Q: What does HSE06 ΔSCF on r2SCAN+rVV10 geometries give for an N atom (in a molecule with no bond to the surface; bonded to H and 2 C) of intact adsorbed imidazole on amorphous SiO2 with 4.1 OH groups/nm² (surface concentration Γ = 0.69 nm⁻²) (remark: not checked against measurements; one small patch, and a learned potential made the glass; the surface is metastable, as it has a lower form)?
A: The core-level N 1s binding-energy shift (relative to N bonded to H and 2 C in gaseous imidazole) is -0.25 eV.

Q: What does r2SCAN give for an O atom (bonded to 2 In and 2 Ga; 3.51 Å from the defect) at interstitial H (charge +1; as a hydroxyl; nearest metals In at 2.5 Å, Ga at 2.7 Å, In at 2.7 Å, In at 2.9 Å and Ga at 2.9 Å) in amorphous indium gallium zinc oxide with an atomic ratio of In:Ga:Zn = 2:1:2 (remark: such values missed their lab check; a learned potential made the glass)?
A: The quadrupole coupling C_Q of ¹⁷O is -2.17 MHz and the field-gradient asymmetry η is 0.83.

Q: What does ωB97X-D3(BJ) give for gaseous TiCpBr2⁺ (singlet, cation of: dibromo(cyclopentadienyl)titanium)?
A: The Hirshfeld charge on the Ti atom is 0.53 e, the Hirshfeld charge on the cyclopentadienyl ligand is 0.46 e and the Hirshfeld charge on each Br atom is 0.01 e.

Q: What does HSE06-D3(BJ) on r2SCAN+rVV10 geometries give for an individual He atom on a suspended, defect-free hexagonal bilayer SiO2 membrane (remark: r2SCAN+rVV10 missed its lab check on the few such cases measured)?
A: The adsorption energy (in its physisorption well, negative if bound) is -0.026 eV and the energy relative to the free gas (in its well within the opening) is -0.025 eV.

Q: What does B3LYP-D4/C-PCM with no outer waters give for [Ti(C6H8N3O2)(OH)3]⁰(aq) (distorted octahedral, singlet, ligand bound by 1 amine N, 1 carboxyl O and 1 ring N, protonated at ring N; ligand, in any protonation state: L-histidinate)?
A: The highest harmonic wavenumber is 3816 cm-1.

Task: estimate the transition-state theory on rev-vdW-DF2//r2SCAN+rVV10 (no better than guessing on published processes) result for the initial uptake of tricarbonyl(trimethylenemethane)ruthenium after the inhibitor benzenethiol (100 Pa; a full layer wherever it stays) on uncovered Ru(0001) compared with a SiOCH surrogate, methylated amorphous SiO2 carrying 2.8 Si-bound CH3 and 1.4 OH per nm² (p_precursor = 10 Pa) (remark: this method missed its lab check on sticking probabilities; first steps on ideal surfaces, not a film's selectivity; one patch of a glass that a learned potential made; the slab may have a lower form; this approach missed its lab check on selectivity; uptake on Ru(0001) is rough; uptake on SiOCH may be too low).
Answer: log10 of the uptake rate on Ru(0001) over that on SiOCH (150 °C) -2.9

Task: estimate the LAK + Boltzmann transport with a constant mean free path result for Hf5CuSb3 (P63/mcm) (r2SCAN structure) (remark: the same calculation in r2SCAN missed its lab check; so anisotropic that a polycrystal's value can lie far from the mean).
Answer: ordinary weak-field Hall coefficient at 295 K (negative if electron-like) (field along a) 3.65 ×10⁻¹⁰ m³/C, ordinary weak-field Hall coefficient at 295 K (negative if electron-like) (field along c) -20.4 ×10⁻¹⁰ m³/C and ordinary weak-field Hall coefficient at 295 K (negative if electron-like) (averaged over directions) -4.36 ×10⁻¹⁰ m³/C

Q: What does r2SCAN give for the point defect Cu_Ti in anatase titanium(IV) oxide (I41/amd, no. 141) (most favourable atomic arrangement for each defect charge) (remark: the supercell may bias an open shell's anisotropy; not checked against measurements)?
A: The lowest principal value of the elastic dipole (positive if it expands the crystal) (charge -2, Fermi level at the valence band top) is 1.2 eV, the middle principal value of the elastic dipole (positive if it expands the crystal) (charge -2, Fermi level at the valence band top) is 4.8 eV and the highest principal value of the elastic dipole (positive if it expands the crystal) (charge -2, Fermi level at the valence band top) is 5.4 eV.

Task: estimate the ωB97M-V//ωB97X-D3(BJ) result for dissociative electron attachment to gas-phase SiHBrI yielding SiBrI⁻ + H (remark: not checked against measurements).
Answer: thermochemical threshold energy at 0 K 0.41 eV

Task: estimate the r2SCAN result for wurtzite AlN doped with 8.33% Gd on the cation sites ((0001) film, in-plane biaxial strain -1%, a single quasi-random Al44Gd4N48 configuration) (remark: the same calculation in r2SCAN+rVV10 missed its lab check).
Answer: optical permittivity perpendicular to c 4.49 and optical permittivity along c 4.67

Q: What does scalar-relativistic LDA give for an isolated neutral Al–Ag atom pair (lowest electronic state found, relative to the separated-atom limit) (remark: not checked against measurements)?
A: The interaction energy (1.1 Å apart) is 61.03 eV, the interaction energy (1.2 Å apart) is 37.99 eV, the interaction energy (1.3 Å apart) is 23.58 eV, the interaction energy (1.4 Å apart) is 14.37 eV, the interaction energy (1.5 Å apart) is 8.403 eV and the interaction energy (1.6 Å apart) is 4.467 eV.

Task: estimate the r2SCAN result for an O atom (bonded to 3 In; to 4 In without the defect; 2.53 Å from the defect) at an O vacancy holding one H (charge -1; as H on metal; the missing O was bonded to 3 In and 1 Ga; nearest metals Ga at 1.6 Å, In at 2.3 Å, In at 2.6 Å, In at 3.0 Å and In at 3.6 Å) in amorphous In-Ga oxide (In:Ga = 3:1) (remark: such values missed their lab check; a learned potential made the glass; it may ionize in a larger cell; metals trap two of the electrons, and in HSE06 such forms are almost never as stable as charge +1).
Answer: quadrupole coupling C_Q of ¹⁷O 4.05 MHz and field-gradient asymmetry η 0.58